According to SevenNet-l3i5 (machine-learned potential), a neutral Si-on-Sn antisite defect in GeO₈SiSn₂ (C2/m, no. 12) (36-atom cell, from the pure elements) has a formation energy of -2.28 eV.

At the DFT (PBEsol) level, the (100) surface plane of CoFe (Cmmm, no. 65) (6.9 Å film) shows a magnetic moment of 2.26 μB/atom.

At the DFT-LDA level, B substituting for C (next to 6 Nb) in Ta3Nb2C5 (R-3m) (20% B) shows a density of states within about 0.4 eV of the Fermi level of 0.329 states/eV per atom.

At the GFN1-xTB (tight binding) level, a neutral vacant S site (site 2 of 6) in MoS₃SeW (P3m1, no. 156) (36-atom cell) shows a computed widest gap near the Fermi level of 0.666 eV and a computed gap between filled and empty levels of 0.666 eV.

According to r2SCAN meta-GGA, NiCu6 (C2/m) has a formation energy of 0.01 eV/atom.

At the PET-OMAD-S (machine-learned potential) level, Al₃As₂N (I-4m2, no. 119) shows a volume of 17.8 Å³/atom.

At the DFT (PBE) level, Mg5Zn3O8 (I4/mmm) (remark: doubtful: it includes the strain energy of another functional's geometry) shows an energy of mixing from ZnO and MgO in the Fm-3m structure of -5.792 meV/atom.

According to HSE03, Bi substituting for Sn (site 2 of 2) in Sn3GeO8 (Immm) (1 in 6) (remark: doubtful) has a net spin moment of the cell of 0.000 μB and a largest spin moment on one atom of 0.000 μB.

According to PET-MAD-S 1.6 (machine-learned potential), Ge₃S₃Sb₂Te₃ (Cm, no. 8) has a highest zone-centre vibration of the computed cell of 341.0 cm⁻¹.

At the HSE06 hybrid DFT level, ZrO2 (Pnma) shows a computed band gap of 5.96 eV. In the lab, ZrO2 (phase not stated) shows a band gap of 5.6 eV (nominal reported gap).

According to DFT (PBEsol), the (10-10) surface of hexagonal Pd2Ge (P-62m) (17.3 Å film) has a work function of 4.78 eV.

At the MACE-MPA-0 (machine-learned potential) level, Fe2P-type GePt₂ shows a formation energy of -0.35 eV/atom.

According to DFT (PBE), a (111)-oriented film of Fe₃Pt (about 9 Å thick, with Os for the outermost Fe) has a computed band gap of 0.00 eV.

According to DFT (PBE), a Te substitutional on Se (site 6 of 6) in HfSe₆SnZr (P3m1, no. 156) (1 in 24) (remark: doubtful: it includes the strain energy of another functional's geometry) has a substitution energy of 0.82 eV.

According to DFT (PBE), GeN₂OSi (P2₁, no. 4) has a computed smallest direct gap of 3.644 eV.

At the DFT (PBEsol) level, the (110) surface plane of Mg₂PdZn (P4/mmm, no. 123) (4.5 Å film) shows a surface energy of 1.04 J/m2.

According to DFT (PBEsol), Pd (Fm-3m) has a Drude plasma energy (mean over directions) of 7.464 eV and a resistivity times mean free path, ρλ (mean over directions) of 4.077 10⁻¹⁶ Ω m². Experimentally, it has a plasma energy of 6.5 eV (crystalline, Drude fit).

According to DFT (PBE), a N substitutional on O (site 2 of 4) in Cu₂HO₅P (Pnnm, no. 58) (1 in 20) (remark: doubtful) has a net spin moment of the cell of 7 μB.

At the r2SCAN+rVV10 level, a 2D slab of orthorhombic SSn (Pnma, no. 62) (1 layer) shows an electron affinity of 3.05 eV. In the lab, SSn (Pnma) shows an electron affinity of 3.65 eV (single crystal, 300 K, XPS and IPES).

According to DFT (PBEsol), a neutral Hf-on-Ti antisite defect (site 1 of 2) in HfN₄Ti₃ (C2/m, no. 12) (32-atom cell, from the pure elements) (remark: doubtful) has a formation energy of 0.26 eV.

According to DFT (PBEsol), a neutral vacant Sn site in yuanjiangite (AuSn) (32-atom cell, Sn-rich) (remark: doubtful) has a formation energy of 1.62 eV.

At the r2SCAN meta-GGA level, the (10-10) surface of PbZnSSe (P63mc) (3.4 Å film) shows a mean distance to the nearest neighbour of 2.445 Å, a distance between the film's outermost nuclei of 1.282 Å and a shortest distance between two atoms of 2.281 Å.

According to DFT (PBEsol), a Se substitutional on P in AsIn₃P₂ (P-3m1, no. 164) (1 in 8) has a density of states within about 0.4 eV of the Fermi level of 0.405 states/eV per atom.

According to DFT (PBE), the (101) surface plane of Nd₂O₂Sb (I4/mmm, no. 139) (3.8 Å film) has a work function of 3.49 eV.